Calculated properties

At the DD-r2SCAN + one-dimensional multiphonon theory with HSE06 coupling level, a N substitutional on O in anatase titanium dioxide [No. 141] (total magnetic moment 2 μB for q = +3 and 1 μB for q = +2, metastable configuration at q = +3) (remark: one charge is never the lowest (negative U); one vibration describes it poorly; the host also self-traps holes; such values missed their lab check badly, and real capture can be far faster) shows a hole capture cross-section σp at 300 K via direct multiphonon emission, defect charge q = +2 before capture of 4.3e-17 cm².
According to PW6B95-D3(BJ)//ωB97X-D3(BJ), the encounter complex for gas-phase conversion of Mo(CH₃)₃Cl₂ and Al(CH₃)₃ into Mo(CH₃)₄Cl and Al(CH₃)₂Cl by ligand exchange (S = 1/2) (remark: not checked against measurements) has a 298 K enthalpy referenced to the isolated reactants of -46.8 kJ/mol.
At the rev-vdW-DF2//r2SCAN+rVV10 level, the etch step *Ga + *OH + HF(g) + NH3(g) → *Ga-F + H2O(g) + NH3(g) (HF turning OH into H2O, with NH3 as the proton's relay) on GaN(10-10), with one OH on each top Ga and one H on each top N (0.99 nm² cell) (remark: not checked against measurements) shows a co-adsorption energy of the two reactant molecules (negative if bound) of -1.32 eV, an energy of reaction for infinitely separated reactants and products of -0.23 eV, a ΔE_rxn (separated reactants → separated products, best site found) of -0.23 eV, an adsorbed product complex energy with respect to the isolated reactants of -1.25 eV and an energy cost of releasing both volatile products from the surface into the gas phase of 1.03 eV.
According to r2SCAN+rVV10, the reaction Si-Si + H2 → Si-H + H-Si of one molecule with one Si-Si bond in amorphous SiOₓ with x = 1.75 (modelled as Si40O70) (at one 2.37 Å bond picked for a low transition state and for a low product, with the attacked Si bonded to 3 O and 1 Si, and the leaving Si to 3 O and 1 Si at angles of 107°, 110° and 112° to the bond) (remark: the glass is a bond-switching model) has a ΔZPE of the pre-reaction complex (vs. free molecule + bare glass) of 0.05 eV and a change in zero-point energy on reaction (from the free molecule and the empty glass) of 0.24 eV.
At the r2SCAN+rVV10 level, RuCp2 adsorbed on bare Co(0001) (coverage 1.19 per nm², intact) (remark: this method missed its lab check; partly dissociated, with a bond stretched by over 18%; at best metastable, as a reacted form is lower in r2SCAN+rVV10) shows a ΔE_ads (negative means binding) of -1.17 eV.
At the r2SCAN ΔSCF level, Be on Ga's site next to interstitial Li in β-Ga2O3 [C2/m] (charge 0, on the Ga site with 4 O at 1.84 to 1.87 Å, atom: O with 1 Be at 1.59 Å, 1 Li at 1.79 Å and 2 Ga at 1.97 Å, 1.6 Å from the defect) (remark: such values missed their lab check) shows an O 1s binding energy shift with respect to the corresponding site in the pristine bulk of 0.19 eV, an O 1s binding energy minus its site-averaged value in the defect-free lattice of -0.03 eV, an initial-state O 1s binding-energy shift with respect to the corresponding site in the pristine crystal of -0.13 eV and a final-state relaxation contribution to the O 1s BE shift from the perfect-lattice value at the same site of 0.32 eV.
At the HSE06 ΔSCF level, an O atom (bonded to 1 Zr at 1.91 Å and 1 Hf at 1.95 Å with an angle of 154°; 2.2 Å from the defect's centre; 0.8 Å into the orthorhombic Hf0.5Zr0.5O2 from the interface) at an O vacancy (charge +2; 3.0 Å into the orthorhombic Hf0.5Zr0.5O2 from the interface) in a stack of interface model of orthorhombic Hf₀.₅Zr₀.₅O₂(100) on a-SiO₂ (remark: atoms' shifts narrowly missed their lab check; one small model of the interface; the alloy is an ordered stand-in) shows an O 1s BE shift with respect to the mean line of pristine o-Hf₀.₅Zr₀.₅O₂ of -0.18 eV.
According to HSE, Ti_In near the a-HfO₂/a-In₃GaZn₂O₈ interface (distance to interface 2 = 0.9 Å, in a-In₃GaZn₂O₈, O coordination number 6) (remark: one site in one model; one charge is only metastable; the glass itself may hold the carrier; includes rebonding) has an optical (vertical) transition level ε_opt(0→+1) with respect to the valence band maximum of amorphous In₃GaZn₂O₈ of 1.82 eV, a Franck-Condon relaxation energy in charge state +1 after the vertical transition from 0 of 1.34 eV and an offset ΔQ of the potential energy minima in the configuration coordinate diagram, +1/0 of 9.3 amu^½ Å.
According to r2SCAN+rVV10, a shorted capacitor of wurtzite ZnO (0001) between Ti-ended TiC(111) electrodes (8 cation planes thick, rock-salt TiC strained to fit the film, single domain) (remark: the same calculation in HSE06 missed its lab check; the electrode is strained by up to 5.7%; an interface reacted; sensitive to the k-mesh; a band edge is near the Fermi level in r2SCAN+rVV10, so carriers may spill into the film) has an electron injection barrier at the electrode from which the polarization points away of -1.23 eV, a Schottky barrier for electrons ΦBn (P toward the contact) of 0.41 eV, a hole barrier height for polarization directed away from the interface of 2.41 eV and a Φp (P pointing toward the interface) of 0.77 eV.
According to ωB97X-D3(BJ), gaseous SiF3(iPr-amd)⁺ (doublet, cation of: (N,N'-diisopropylacetamidinato)trifluorosilane) has a Hirshfeld spin population on the N,N'-diisopropylacetamidinato ligand of 0.97.
According to HSE, N on Si's site with added H near the SiO₂/Si(001) interface, model 2 (z = 8.3 Å into Si, with z = 0 at interface 1) (remark: one site in one model; the passivant doesn't stay bonded at the defect; not checked against measurements) has a detachment energy of hydrogen as a free atom, with the charge state staying at 0 of 2.95 eV, a H detachment energy to a free atom (electron chemical potential at the Si valence band top, positive if bound) of 2.58 eV, a binding energy relative to an isolated H atom with the Fermi level at Si midgap (positive = bound) of 2.95 eV and a dissociation energy to release a free H atom with the Fermi level at the CBM of Si (positive if bound) of 2.71 eV.
At the HSE06 on r2SCAN geometries level, a Ga atom (bonded to 5 O; to 4 O without the defect; 2.65 Å from the defect) at interstitial H (charge -1; as a hydroxyl; nearest metals Ga at 2.4 Å, Ga at 2.4 Å, Ga at 2.6 Å, Ga at 2.9 Å and Ga at 3.0 Å) in amorphous Ga-Zn-O with Ga:Zn = 2:1 (remark: such values missed their lab check; a learned potential made the glass; metals trap two of the electrons; includes a lasting rearrangement of the glass; the sign means little, as η is near 1) shows a quadrupole interaction constant C_Q of the ⁷¹Ga nucleus of -5.9 MHz.
According to DD-PBE0 on HSE06 geometries, a Mn substitutional on Si in zinc-blende SiGe (an ordered alloy, charge -1, spin 2, about Cs symmetry, nucleus: Ge with 3 Si at 2.37 to 2.38 Å and 1 Mn at 2.46 Å, 2.46 Å from the atom with the most spin) (remark: may be spin-contaminated; the isotropic part lacks core polarization) has an isotropic component of the germanium-73 hyperfine tensor of 3.89 MHz and a b(⁷³Ge) (hyperfine tensor with A∥ = a + 2b) of 0.01 MHz.
According to r2SCAN molecular dynamics, the recoil ejection of HfF from the surface of hydroxylated monoclinic HfO2(001), with 7.6 bridging OH per nm², then modified (added HF: 5.7 per nm²) (kick along the outward normal to the group HfF as a whole, which has 5 Hf-O and 1 Hf-F bonds to the surface and whose Hf lies 1.93 Å below the highest atom, 1.06 nm² cell at 0 K, one trajectory after a recoil of 13.02 eV) (remark: may be off, as the trajectory didn't conserve energy well) has a potential energy change at 14.8 fs of 1.58 eV, a potential energy change at 31.3 fs of 3.38 eV, a potential energy change at 50.8 fs of 4.99 eV, a potential energy change at 73.3 fs of 6.59 eV, a potential energy change at 103.3 fs of 7.75 eV and a potential energy change at 148.3 fs of 8.44 eV.
According to r2SCAN molecular dynamics, the recoil ejection of CuS from the surface of initially bare Cu(111), then modified (added S: 1.5 per nm²) (kick along the outward normal to the group CuS as a whole with ligands that it shared with its neighbours, which has 9 Cu-Cu and 2 S-Cu bonds to the surface and whose Cu lies 1.60 Å below the highest atom, 0.66 nm² cell at 0 K, one trajectory after a recoil of 9.019 eV) has a normal component of the CuS kinetic energy after 118.97 fs of 1.94 eV, a normal component of the CuS kinetic energy after 146.37 fs of 1.55 eV and a normal component of the CuS kinetic energy after 176.28 fs of 1.29 eV.
At the r2SCAN ΔSCF on r2SCAN+rVV10 geometries level, a Cl atom (in BCl2; bonded to B) of the adsorbed product of the step BCl3 → BCl2* + Cl* on clean α-Al₂O₃(0001) (θ = 0.73 nm⁻²) (remark: its lab check passed, but had no case like this; the product may have lower forms) shows a binding energy Eb of the chlorine 2p3/2 level with respect to the vacuum level of the surface without adsorbates (calibrated to one measured line) of 206.79 eV.
According to PBEsol on rescaled r2SCAN geometries, S trapped at a vacancy of Al in NbAl3 [I4/mmm] (the lowest of the inequivalent Al sites, S next to 4 Nb and 8 Al, including the vacancy's formation, S taken from S2 gas, removed Al referred to the pure element) (remark: not checked against measurements) has an E_sol (no ZPE) of 0.68 eV and a ZPE-corrected solution energy (ZPE from r2SCAN) of 0.70 eV.
At the ωB97M-V/C-PCM//B3LYP-D4 level, the aqueous cleavage of the Si-N bond of Si(NH2)2(OH)-N(SiH3)2 (a cluster model of silicon nitride) by HF with HCl (3 further explicit waters, etchant at 1 mol/L, its parts already together, associative path) (remark: this method missed its lab check; in ωB97M-V/SMD it lies below a neighboring minimum, so is no barrier from that side) shows a G_rel of the 2nd TS (H transfer, 25 °C, reference: reactants at infinite separation) of -47.7 kJ/mol and a G(TS4) − G(separated reactants) for H transfer at 25 °C of -81.1 kJ/mol.
At the PBE0-D3(BJ)//ωB97X-D3(BJ) level, the reactant complex of the gas-phase abstraction Ir(EtCp)(CO)2 + Cl → Ir(cyclo[C(CH2CH2)CHCHCHCH])(CO)2 + HCl (S = 1/2) (remark: not checked against measurements) shows a 298 K enthalpy referenced to the isolated reactants of -136.0 kJ/mol.
According to r2SCAN+rVV10 on rescaled rev-vdW-DF2 geometries, F penetration into Pd(111) (most weakly bound F adatom at a coverage of 10.1 atoms/nm² (6 per cell), the rest remaining adsorbed, from its most stable surface site to its most stable subsurface site within 2.15 Å of the surface) (remark: not checked against measurements; metastable, as a structure with a displaced host atom lies lower; the saddle leads to a state with a displaced host atom; not the effective barrier, as the route passes a lower minimum that would trap the atom) has an energy of the saddle point relative to the starting site, without zero-point energy of 0.41 eV.
According to a collision-limit estimate on ωB97M(2)//PBE0-D3(BJ), the gas-phase reaction MoCl4(NCMe)2 → MoCl4(NCMe) + MeCN (NCMe: acetonitrile) (remark: not checked against measurements) has an upper limit of log10 k∞ (k∞ in s⁻¹) at 200 °C of 12.5.
At the r²SCAN level, polar orthorhombic (Pca21) Hf₀.₅Zr₀.₅O₂ with Y on 6.25% of the cation sites and H on 3.12% of the anion sites (no applied stress, random alloy modelled by one Hf₁₅Zr₁₅Y₂O₆₂H₂ SQS, single-domain, axis convention: 1 the longest axis, 3 parallel to P on the fluorite-referenced branch) (remark: not checked against measurements) shows an elastic stiffness coefficient c44 (Voigt notation) of 88 GPa, an elastic stiffness coefficient c55 (Voigt notation) of 82 GPa and an elastic stiffness coefficient c66 (Voigt notation) of 119 GPa.
At the r²SCAN level, a Zn atom (bonded to 4 O; 3.62 Å from the defect) at an O vacancy (charge +2; the missing O was bonded to 1 Ga and 3 Zn; nearest metals Zn at 2.0 Å, Zn at 2.5 Å, Zn at 2.8 Å, Zn at 2.8 Å and Ga at 3.0 Å) in amorphous indium gallium zinc oxide with an atomic ratio of In:Ga:Zn = 1:3:6 (remark: not checked against measurements; a learned potential made the glass; includes a lasting rearrangement of the glass; without the cell's charged background, about 0.2 eV higher per unit of positive charge; with the core hole its sign may differ) shows an initial-state Zn 1s core-level shift (CLS) from the mean Zn binding energy in the defect-free film of 0.15 eV and a Zn 1s binding energy shift in the initial-state approximation, relative to the same atom without the defect of 0.09 eV.
According to rev-vdW-DF2//r2SCAN+rVV10, the reaction H(g) + CH3* → CH4(g) (abstraction by a radical) at a surface C atom on otherwise H-passivated C(110) diamond surface (co-adsorbed H on an adjacent C, slab supercell with 1.07 nm² surface area per side) (remark: not checked against measurements) has an E_ads of the unreacted molecule (negative = bound) of -0.03 eV, an E_rxn (separated products vs. separated reactants) of -1.92 eV, a product-complex energy relative to the separated reactants (products adsorbed, not yet desorbed) of -2.06 eV and an energy needed to release the adsorbed product into the gas phase of 0.14 eV.